DFT results

Calculations on delafossite-type copper tantalum nitride with r2SCAN+rVV10 yield a magnetic moment of 0.00 Bohr magnetons per atom.
With DFT-r2SCAN, we obtain for HfOS (hafnium oxysulfide) (No. 198) a magnetic moment of 0.00 Bohr magnetons per atom.
With DFT-r2SCAN, we obtain for Mg2LiF5 (No. 11) a magnetic moment of 0.00 Bohr magnetons per atom.
With DFT-r2SCAN, we obtain for PdScY2 (No. 62) (remark: the magnetic order is undecided) a magnetic moment of 0.12 Bohr magnetons per atom.
Calculations on ZnRh2NaSb (No. 139) with r2SCAN+rVV10 yield a magnetic moment of 0.00 Bohr magnetons per atom.
Calculations on Li2BaI4 (Cccm) with r2SCAN+rVV10 yield a magnetic moment of 0.00 Bohr magnetons per atom.
Calculations on TlZn2Ga3S8 (P-4) with r2SCAN+rVV10 yield a magnetic moment of 0.00 Bohr magnetons per atom.
With DFT-PBE, we obtain for Ni3S4 (trinickel tetrasulfide) (No. 164) a magnetic moment of 0.00 Bohr magnetons per atom.